Simulation summary

Cs2AuH5 (I4mm), (1 0 0)-oriented surface, 9.3 Å thick film
functional: WC
computed minimum direct band gap: 1.649 eV

NaLiMnI4 (I-4)
functional: DFT-r2SCAN
Debye temperature from elastic wave velocities: 80.88 K

ZrCoSi (P21/m)
functional: DFT-HSE06
electronic density of states near the Fermi level (within about 0.4 eV): 0.467 states/eV per atom

Sn5Ge4Si3 (P3m1)
functional: DFT-r2SCAN
cell length a: 4.214 Å
unit-cell edge length c: 21.06 Å

CdMgZnS3 (Pm)
functional: DFT-PBEsol
average volume per atom: 22.1 Å³/atom

ordered Mg0.75Hg0.25Te (P-43m)
functional: PBE0
computed bandgap: 2.56 eV

Mg5ZnO6 (R32), P at the O position (P_O) (site 1 of 3), site fraction 1/24
functional: HSEsol
computed ε(lowest unoccupied) − ε(highest occupied): 1.462 eV
total magnetic moment per cell: 1 μB
maximum site-projected spin moment: 0.433 μB

Sc2V2O7 (C2/m)
functional: DFT-r2SCAN
average volume per atom: 12.7 Å³/atom

Rb4In4PoTe3 (Cm)
functional: BEEF-vdW
remark: doubtful: it includes the strain energy of another functional's geometry
E_form: -0.66 eV/atom

CaPt3Al2 (P6/mmm), Sc substituting for Ca, 25% Sc
functional: DFT-r2SCAN
remark: doubtful
electronic density of states near the Fermi level (within about 0.4 eV): 0.314 states/eV per atom

rutile-type calcium chloride, In at the Ca position (In_Ca), site fraction 1/8
functional: rMS-RPBEl
remark: doubtful: it includes the strain energy of another functional's geometry
energy of substitution: 5.14 eV

CaMg14Zr (P4/mmm), neutral antisite Zr on the Mg sublattice (Zr_Mg) (site 4 of 5), pure-element reservoirs, 32-atom supercell
functional: DFT-HSE06
remark: doubtful: it includes the strain energy of another functional's geometry
formation energy E_f: 0.27 eV

Zn3SSe2 (P3m1), neutral vacant Zn site (Va_Zn) (site 4 of 6), simulation box of 36 atoms
functional: r2SCAN+D4
remark: doubtful
total magnetic moment per cell: 0.267 μB
maximum site-projected spin moment: 0.042 μB

germanium-III, substitutional Rh impurity (Rh_Ge) (site 2 of 2), site fraction 1/24
functional: DFT-HSE06
computed ε(lowest unoccupied) − ε(highest occupied): 0.000 eV

CoNiIn12 (I4/mmm)
functional: MACE-MPA-0 (machine-learned potential)
E_form: 0.02 eV/atom

alpha-nickel molybdate
functional: PBEsol+SOC
computed max. energy gap near E_F: 0.967 eV
computed ε(lowest unoccupied) − ε(highest occupied): 0.967 eV
lab value: band gap 2.2 eV

Ba3FeN3 (P63/m), S at the N position (S_N), site fraction 1/12
functional: DFT-r2SCAN
electronic density of states near the Fermi level (within about 0.4 eV): 0.251 states/eV per atom
spin polarization near the Fermi level: 4.59 %
total magnetic moment per cell: 0.900 μB
maximum site-projected spin moment: 2.474 μB

Ga6PSb4As (C2)
functional: DFT-r2SCAN
direction-averaged hole mass m_h (harmonic mean): 0.079 m_e
E_mix (ref. Ga6PAs5 and Ga6PSb5, both C2): 9.291 meV atom⁻¹

WTi3C4 (I4/mmm), (1 0 0)-oriented surface, 10.7 Å thick film
functional: DFT-r2SCAN
electronic density of states near the Fermi level (within about 0.2 eV): 0.276 states/eV per atom

Ti2Cl3I3 (Amm2), Sn substituting for Ti, 1 in 8
functional: HSE06+D3(BJ)
remark: doubtful: the cells may differ in a second way, such as a distortion that only some of them made, so their differences needn't come from the stated change
computed max. energy gap near E_F: 1.204 eV
computed ε(lowest unoccupied) − ε(highest occupied): 1.204 eV
total magnetic moment per cell: 4 μB
maximum site-projected spin moment: 0.947 μB

La, (0001) film, about 15 Å thick
functional: DFT-PBEsol
electronic density of states near the Fermi level (within about 0.2 eV): 2.436 states/eV per atom

CrRhPtPd (P4mm)
functional: DFT-PBEsol
electronic density of states near the Fermi level (within about 0.4 eV): 0.974 states/eV per atom
maximum site-projected spin moment: 1.530 μB

Mg3HfTi2N6 (C2/m)
functional: LAK
direction-averaged hole mass m_h (harmonic mean): 0.459 m_e

Y3CuZnAg (I4/mmm)
functional: WC
electronic density of states near the Fermi level (within about 0.4 eV): 0.872 states/eV per atom

MgCuZn2Se4 (I-42m), (1 0 0)-oriented surface, 14.0 Å thick film
functional: r2SCAN+D3(BJ)
electronic density of states near the Fermi level (within about 0.2 eV): 0.393 states/eV per atom

Ta4MoS3Se7 (Cm), N at the S position (N_S) (site 1 of 3), site fraction 1/9
functional: r2SCAN+D3(BJ)
electronic density of states near the Fermi level (within about 0.4 eV): 0.473 states/eV per atom

Ba2Cu2HfS5 (C2/m), (0 1 0)-oriented surface, 5.8 Å thick film
functional: DFT-r2SCAN
surface energy per unit area: 0.76 J/m^2

Sc3SnS2 (C2/m)
functional: HSE12s
electronic density of states near the Fermi level (within about 0.4 eV): 0.478 states/eV per atom

Ta2Co2AlSb (I-42d)
functional: LDA+U
remark: doubtful
conduction-band effective mass: 1.02 m_e

LaYAgZn (F-43m), (1 1 0)-oriented surface, 15.5 Å thick film
functional: r2SCAN+SOC
computed bandgap: 0.00 eV

Ti5Pd3 (P4/mmm), neutral Pd-on-Ti antisite (site 3 of 3), 32-atom cell
functional: DFT-HSE06
electronic density of states near the Fermi level (within about 0.4 eV): 0.703 states/eV per atom

rhombohedral barium bismuthate (R-3), Hf at the Ba position (Hf_Ba), site fraction 1/8
functional: DFT-PBEsol
electronic density of states near the Fermi level (within about 0.4 eV): 0.144 states/eV per atom